According to PBEsol, a (11-20)-oriented slab of Zr4GeC2As (about 8 Å thick, with scandium in place of the outermost zirconium) has a mean distance to the nearest neighbour of 2.309 Å, a height between the outermost atoms of 7.261 Å and a distance from a replaced site to the nearest atom of the rest of the film of 2.148 Å.